Calculated properties

| formula | symmetry | system | method | remark | result | expt. |
|---|---|---|---|---|---|---|
| V2AlC MAX phase | #194 | biaxial ε∥ = -1.6%, (11-20) plane | r2SCAN | - | theoretical band gap 0.00 eV | unstrained V2AlC (MAX phase, P63/mmc): band gap = 0 eV (a metal, no gap) |
| Sc5Sb4S | #87 | - | PBEsol | - | ΔHf -1.16 eV atom⁻¹ | - |
| RbLiSe | #129 | - | GW (G0W0@LDA) | - | theoretical band gap 3.72 eV | - |
| Y6O6TeS2 | #162 | - | MACE-MPA-0 (machine-learned potential) | without LO-TO splitting | ω_max(Γ) 443 cm-1 | - |
| SnC | R3m | - | HSE06 | - | theoretical band gap 1.64 eV | - |
| NbW3S4Se4 | #44 | [001] axis strained by +3%, remaining dimensions unchanged | vdW-DF-C09 | - | DOS within ~0.4 eV of EF 0.307 states/eV per atom | - |
| Pb3SSeTe | #44 | - | r2SCAN | - | density 7.848 g/cc; average nearest-neighbor distance ⟨dNN⟩ 3.039 Å; unit cell dimension a 4.393 Å; b lattice parameter 6.271 Å; c 13.21 Å; average Pb-site bond length (6 nearest neighbors) 3.122 Å | - |
| Ta3Ru3Cu4 | #156 | - | r²SCAN-L | - | theoretical band gap 0.00 eV | - |